Computed values

orthorhombic B₇CaScSi (Pmc2₁) by r2SCAN meta-GGA -> volume 11 Å³/atom